First-principles data

amorphous InGaZnO₄ cooled from the melt at 270 K/ps, O atom (of those within 4 Å) whose 1s level changes most at interstitial H (charge -1); LAK on r2SCAN geometries (remark: such values missed their lab check; a learned potential made the glass; some sites aren't minima in HSE06; some sites include a lasting rearrangement of the glass; most sites probably have a lower form); mean magnitude of the ¹⁷O quadrupolar coupling constant C_Q over 32 sites 3.91 MHz; smallest absolute ¹⁷O quadrupole coupling constant C_Q among 32 sites 1.56 MHz; ¹⁷O C_Q magnitude (max of 32 sites) 6.03 MHz; standard deviation (1σ) of the magnitude of the ¹⁷O quadrupolar coupling constant C_Q over 32 sites 1.43 MHz; mean magnitude of the ¹⁷O quadrupolar coupling constant C_Q over the 3 sites coordinated by 1 Ga and 3 Zn 2.58 MHz; mean magnitude of the ¹⁷O quadrupolar coupling constant C_Q over the 6 sites coordinated by 2 In and 1 Ga 4.84 MHz